Simulation summary

Rh (Fm$\bar{3}$m), Cr substituting for Rh at the unstable stacking fault for 1/6[11$\bar{2}$] slip on (111) by r2SCAN -> magnetic moment of Cr at the site nearest the fault plane 2.63 Bohr magnetons, local magnetic moment on Cr in the bulk-like region away from the fault 2.49 Bohr magnetons
Ir (Fm$\bar{3}$m), chromium on an iridium site at a coherent twin boundary (CTB) on (111) by r2SCAN -> magnetic moment of Cr at the site nearest the fault plane 2.27 Bohr magnetons, local magnetic moment on Cr in the bulk-like region away from the fault 2.23 Bohr magnetons
Si (Fd$\bar{3}$m), Cr interstitial at the (111) CTB, charge +1 by r2SCAN -> Cr magnetic moment at the lowest-energy site in the fault 3.51 Bohr magnetons, local magnetic moment on Cr in the bulk-like region away from the fault 3.51 Bohr magnetons
Cu (Fm-3m), Cr on Cu's site at the extrinsic stacking fault on (111) by r2SCAN -> magnetic moment of Cr at the site nearest the fault plane 3.40 Bohr magnetons, local magnetic moment on Cr in the bulk-like region away from the fault 3.39 Bohr magnetons
Au (Fm$\bar{3}$m), Au-site Cr at the (111) ISF by r2SCAN -> magnetic moment of Cr at the site nearest the fault plane 3.86 Bohr magnetons, local magnetic moment on Cr in the bulk-like region away from the fault 3.83 Bohr magnetons
Al (Fm$\bar{3}$m), Al-site Cr at the (111) ISF by r2SCAN -> magnetic moment of Cr at the site nearest the fault plane 3.02 Bohr magnetons, local magnetic moment on Cr in the bulk-like region away from the fault 2.98 Bohr magnetons
Ti (P6$_3$/mmc), substitutional Cr solute on the Ti site at the (0001) deformation fault (I2) by r2SCAN (remark: this method probably overstates the magnetism) -> magnetic moment of Cr at the site nearest the fault plane 3.24 Bohr magnetons, local magnetic moment on Cr in the bulk-like region away from the fault 3.16 Bohr magnetons
NiAl (Pm-3m), Cr on Ni's site at the antiphase boundary on (110), with a shift of 1/2[1-11], after sliding sideways from the ideal structure by r2SCAN -> magnetic moment of Cr at the site nearest the fault plane 3.05 Bohr magnetons, local magnetic moment on Cr in the bulk-like region away from the fault 2.94 Bohr magnetons